{"formula": "tetragonal titanium trialuminide", "sg": "#139", "case": "sulfur diffusing interstitially, 2D migration within the (001) plane, highest saddle point, S with 5 Al + 2 Ti neighbours, host Al relaxed off-site", "xc": "r2SCAN", "energy ħω of the lower of the two S modes transverse to the diffusion path (frozen lattice) [meV]": 24, "ħω of S (stiffer of two modes perpendicular to the path, fixed host) [meV]": 60}